PBEsol predicts that BeMgSnSiP4 (space group I-4) has a calculated band-gap energy of 0.91 eV.
PET-MAD-S 1.6 (machine-learned potential) gives Ba2Zn3 (space group C2/m) a cell volume per atom of 29.6 Å^3/atom.
HSE06 predicts that Sr3PtO4 (space group I4/mmm) has a cell volume per atom of 15.8 Å^3/atom.
PBEsol gives TiGe2 (space group I4/mmm) (on the lattice of WGe2) (remark: without LO-TO splitting) a highest-frequency Γ mode without LO–TO splitting of 240 1/cm.
LDA gives LaTiSi3 (space group P63/mmc) an E_form of -0.75 eV/atom.
r²SCAN predicts that NiAuAg2 (space group R3m) has a cell volume per atom of 15.8 Å^3/atom.
BEEF-vdW gives Y4NbV3Si4 (space group I-42m) (on the lattice of Sc4NbV3Si4) a magnetic moment of 0.04 μB/atom.
r²SCAN predicts that Ba4PbTeSe4 (space group I4/m) (same cell size and shape as Sr4PbTeSe4) has a static dielectric constant κ of 17.9.
PBEsol gives Zr3Pd4Bi3As (space group I222) (remark: doubtful) a static dielectric constant κ of 25.2.
PET-OMAD-S (machine-learned potential) gives Ag2HgGeS4 (space group I-42m) (-1% biaxial strain in the (001) plane) a lowest q = 0 optical phonon frequency ν_opt (minus sign if imaginary) of 29.90 1/cm.
LDA predicts that Pd2B (space group Pnnm) (uniaxial strain ∥ [001]: +1%) has a DOS within ~0.2 eV of E_F of 0.279 states/eV per atom.
r2SCAN+D3(BJ) gives Ti4AsPS4 (space group P2/m) an average distance between P and its 6 nearest neighbours of 2.489 Å and an average distance between As and its 6 nearest neighbours of 2.554 Å.